Simulation summary

W3IrPtAl3 [P3] by r2SCAN -> mean density of states in a window of roughly ±0.4 eV centred on EF 0.666 states/eV per atom
hexagonal YAg6Al4 [P-6m2] by r2SCAN+SOC -> mean density of states in a window of roughly ±0.4 eV centred on EF 0.323 states/eV per atom
tetragonal Pb2HfRuO6 [I4/m], neutral vacancy on the Pb sublattice (VPb), 30 atoms per supercell by BEEF-vdW -> mean density of states in a window of roughly ±0.4 eV centred on EF 0.231 states/eV per atom, spin polarization near EF -44.98 %, net μ_spin per cell 8.001 μ_B, largest atomic spin magnetic moment 1.754 μ_B
monoclinic NbW3S4Te4 [Pm], Cl incorporated on the S sublattice (ClS) (site 2 of 4), site fraction 1/8 by LDA -> mean density of states in a window of roughly ±0.4 eV centred on EF 0.338 states/eV per atom
cubic Ti4Ni7Ge6 [Im-3m], Zn incorporated on the Ni sublattice (ZnNi) (6-fold site), site fraction 1/14 by LDA (VWN) -> mean density of states in a window of roughly ±0.4 eV centred on EF 0.871 states/eV per atom
orthorhombic NbCoAl [Pnma] by r2SCAN+rVV10 -> mean density of states in a window of roughly ±0.4 eV centred on EF 0.715 states/eV per atom
tetragonal RuRhNi2Al4 [P4/mmm], Ag incorporated on the Ru sublattice (AgRu), site fraction 1/4 by HSE06 -> mean density of states in a window of roughly ±0.4 eV centred on EF 0.324 states/eV per atom
MnAgIn2Te4 [I-42m] by r2SCAN -> mean density of states in a window of roughly ±0.4 eV centred on EF 0.297 states/eV per atom, spin polarization near EF -57.41 %, largest atomic spin magnetic moment 4.116 μ_B
tetragonal ZrNi2Si2 [I4/mmm], Al incorporated on the Ni sublattice (AlNi), site fraction 1/10 by vdW-DF2 -> mean density of states in a window of roughly ±0.4 eV centred on EF 0.475 states/eV per atom
corundum-type Ti2O3 [R-3c] by PBEsol -> mean density of states in a window of roughly ±0.4 eV centred on EF 0.581 states/eV per atom
cubic CaLaPdCu [F-43m], neutral vacancy on the Ca sublattice (VCa), 32 atoms per supercell by HSE06 -> mean density of states in a window of roughly ±0.4 eV centred on EF 0.562 states/eV per atom
Hf3TaSe4Te4 [Cm] by LDA -> mean density of states in a window of roughly ±0.4 eV centred on EF 0.365 states/eV per atom